Calculations on bcc W(110) with an ordered adlayer of one O atom per primitive surface cell (primitive 2D unit cell of the surface) with r²SCAN (remark: the layer's order was imposed) yield a mean W-O bond length between added atoms and substrate of 2.05 Å.